Calculated properties

Compound & Space group & Case & Method & Remark & (3+/2+) charge transition level above the VBM [eV] \\
\hline
InGaZnO$_{4}$ & No. 10 & complex of a Sn atom occupying an In lattice site and a vacant Ga site, an ordered alloy & DFT (r2SCAN) & Sn_In–v_Ga(+3) can rearrange into a lower defect; the host may rearrange around Sn_In–v_Ga(+3); Sn_In–v_Ga(+2) can rearrange into a lower defect; the host may rearrange around Sn_In–v_Ga(+2) & -0.32 \\